DFT results

Formula  Case  Functional  Result
the product complex of the gas-phase abstraction Cu(dmap)2 + OH → Cu(CH3N(CH2)CH2CH(CH3)O)(dmap) + H2O  singlet; dmap: 1-dimethylamino-2-propoxide  ωB97X-D3(BJ)  S_rel (298 K, 1 bar, separated reactants as zero) -129.7 J/(mol K); Hirshfeld charge of the first reactant fragment 0.25 e; magnitude of the fragment spin population of reactant 1 0.00
the reactant complex of the gas-phase ligand exchange ScCp2Cl + Al(CH3)3 → Sc(CH3)CpCl + Al(CH3)2Cp  singlet  ωB97X-D3(BJ)  S_rel (298 K, 1 bar, separated reactants as zero) -214.9 J/(mol K); Cl–Al distance for the extra bond between the two reactants 2.28 Å; Cl-Al MBO (additional reactant–reactant bond) 0.58; Hirshfeld charge of the first reactant fragment 0.13 e
prereactive complex in the gas-phase abstraction reaction of ZrF4 with SiCl3 forming ZrF3 and SiCl3F  spin multiplicity 2  ωB97X-D3(BJ)  S_rel (298 K, 1 bar, separated reactants as zero) -138.8 J/(mol K); Zr–Cl distance for the extra bond between the two reactants 2.91 Å; Zr-Cl MBO (additional reactant–reactant bond) 0.22; Hirshfeld charge of the first reactant fragment -0.18 e; α minus β electron population on the first reactant's atoms 0.03
reactant complex of the gas-phase abstraction Ti(N(CH3)2)2Cl2 + OH → Ti(CH3NCH2)(N(CH3)2)Cl2 + H2O  spin multiplicity 2  ωB97X-D3(BJ)  S_rel (298 K, 1 bar, separated reactants as zero) -140.2 J/(mol K); Ti–O distance for the extra bond between the two reactants 1.82 Å; Ti-O MBO (additional reactant–reactant bond) 1.15; Hirshfeld charge of the first reactant fragment 0.17 e; α minus β electron population on the first reactant's atoms 0.99
product complex of the gas-phase ligand exchange TiH(N(CH3)2)2Cl + SiH4 → TiH2(N(CH3)2)2 + SiH3Cl  singlet state  ωB97X-D3(BJ)  S_rel (298 K, 1 bar, separated reactants as zero) -152.0 J/(mol K); Ti–Si distance for the extra bond between the two reactants 2.73 Å; Ti-Si MBO (additional reactant–reactant bond) 0.44; Ti–H distance for the extra bond between the two reactants 1.86 Å; Ti-H MBO (additional reactant–reactant bond) 0.32; Hirshfeld charge of the first reactant fragment 0.00 e
product complex of the gas-phase ligand exchange Ti(N(CH3)2)3Cp + AlCl3 → Ti(N(CH3)2)3Cl + AlCpCl2  singlet state  ωB97X-D3(BJ)  S_rel (298 K, 1 bar, separated reactants as zero) -175.7 J/(mol K); Ti–Cl distance for the extra bond between the two reactants 2.71 Å; Ti-Cl MBO (additional reactant–reactant bond) 0.40; Hirshfeld charge of the first reactant fragment 0.08 e
the reactant complex of the gas-phase ligand exchange CuI + TiCl4 → CuCl + TiCl3I  singlet  ωB97X-D3(BJ)  S_rel (298 K, 1 bar, separated reactants as zero) -136.0 J/(mol K); Cu–Ti distance for the extra bond between the two reactants 2.76 Å; Cu-Ti MBO (additional reactant–reactant bond) 0.19; Hirshfeld charge of the first reactant fragment -0.09 e
intermediate of the gas-phase ligand exchange Ru(acac)2(CO)2 + AlH3 → RuH(acac)(CO)2 + AlH2(acac)  singlet, with both the old and the new bonds; acac: acetylacetonate  ωB97X-D3(BJ)  S_rel (298 K, 1 bar, separated reactants as zero) -145.9 J/(mol K); Ru–Al distance for the extra bond between the two reactants 2.83 Å; Ru-Al MBO (additional reactant–reactant bond) 0.29; Hirshfeld charge of the first reactant fragment 0.12 e
intermediate of the gas-phase ligand exchange MoHCp(CO)3 + AlCl3 → MoHCl(CO)3 + AlCpCl2  spin multiplicity 1, containing both the breaking and the forming bonds  ωB97X-D3(BJ)  S_rel (298 K, 1 bar, separated reactants as zero) -176.9 J/(mol K); Mo–Cl distance for the extra bond between the two reactants 2.64 Å; Mo-Cl MBO (additional reactant–reactant bond) 0.43; Hirshfeld charge of the first reactant fragment 0.09 e
product complex of the gas-phase protolysis Ti(N(CH3)2)3Cp + N2H4 → Ti(N(CH3)2)2(NH2NH)Cp + HN(CH3)2  singlet state  ωB97X-D3(BJ)  S_rel (298 K, 1 bar, separated reactants as zero) -184.6 J/(mol K); Hirshfeld charge of the first reactant fragment -0.05 e
an intermediate of the gas-phase ligand exchange Zr(CH3)2F2 + Al(CH3)3 → Zr(CH3)3F + Al(CH3)2F  singlet, with both the old and the new bonds  ωB97X-D3(BJ)  S_rel (298 K, 1 bar, separated reactants as zero) -188.7 J/(mol K); Hirshfeld charge of the first reactant fragment -0.09 e
gas-phase TaH2I3···BH3 adduct formed prior to ligand exchange to TaH3I2 and BH2I  singlet state  ωB97X-D3(BJ)  S_rel (298 K, 1 bar, separated reactants as zero) -158.0 J/(mol K); Ta–B distance for the extra bond between the two reactants 2.20 Å; Ta-B MBO (additional reactant–reactant bond) 0.67; Ta–H distance for the extra bond between the two reactants 1.96 Å; Ta-H MBO (additional reactant–reactant bond) 0.36; H–B distance for the extra bond between the two reactants 1.25 Å